Simulation summary

We ran hybrid DFT (HSE06) on the silver cadmium indium fluoride AgCdInF6 in P42nm and found that its calculated band gap is 2.98 eV.

When the calcium scandium molybdenum oxide Ca2ScMoO6 in P21/c is calculated with hybrid DFT (HSE06), the calculated band gap is 1.16 eV.

When SrCa2Fe6As6 in C2/m is calculated with hybrid DFT (HSE06), the calculated band gap is 0.09 eV.

When the rubidium protactinium uranium selenide Rb2PaU2Se6 in C2/m is calculated with hybrid DFT (HSE06), the calculated band gap is 0.99 eV.

We ran hybrid DFT (HSE06) on the scandium iron platinum carbide Sc2FePtC in P4/mmm and found that its calculated band gap is 0.00 eV.

When C12H4F4I2N2 in P-1 is calculated with hybrid DFT (HSE06), the calculated band gap is 3.21 eV.

We ran hybrid DFT (HSE06) on the gallium chromium telluride Ga2CrTe4 in P-3m1 and found that its calculated band gap is 0.00 eV.

We ran r2SCAN+U+rVV10 on C10H26Co3N4O20P4 in P-1 and found that its calculated band gap is 3.68 eV.

We ran hybrid DFT (HSE06) on GdCuOSe in P4/nmm and found that its calculated band gap is 2.45 eV.

When LaScGe2O7 in C2 is calculated with GW (G0W0 from r2SCAN), the calculated band gap is 6.52 eV.

When C16H24CoN2O14S2 in P-1 is calculated with hybrid DFT (HSE06), the calculated band gap is 2.34 eV.

We ran hybrid DFT (HSE06) on K4Li2TiGe4O13 in P4nc and found that its calculated band gap is 5.46 eV.